First-principles data

PBEsol predicts that a (100) surface slab of NiScC$_2$ (around 8 angstroms thick, outermost nickel swapped out for iron) has a calculated energy band gap of 0.00 eV.

HSE06 gives Zr$_7$HfTi in P-6m2 a calculated energy band gap of 0.00 eV.

PBEsol predicts that Pt$_4$V$_3$Ta in Fmm2 has a calculated energy band gap of 0.00 eV.

HSE06 gives AuPt$_2$ (0001) in P-3m1 (13.9 Å thick film) a calculated energy band gap of 0.00 eV.

HSE06 predicts that Cs$_5$F$_4$Cl (1 1 0) in C2/m (8.1 Å thick film) has a calculated energy band gap of 5.48 eV.

r2SCAN gives Al$_4$CuNi (10-10) in P-3m1 (7.3 Å thick film) a calculated energy band gap of 0.00 eV.

HSE06 gives Ag$_3$Pt$_2$Sc$_2$Hf in Amm2 a calculated energy band gap of 0.00 eV.

r2SCAN predicts that NiPd$_2$ in Immm has a calculated energy band gap of 0.00 eV.

HSE06 gives Sn$_2$NiBa in R-3m a calculated energy band gap of 0.00 eV.

HSEsol gives Sc8RuCu2 in C2/m a calculated energy band gap of 0.00 eV.

r2SCAN predicts that In$_3$CuCo in P3m1 has a calculated energy band gap of 0.00 eV.

r²SCAN+SOC gives GaAuZr (1 1 0) in F-43m (8.8 Å thick film) a calculated energy band gap of 0.00 eV.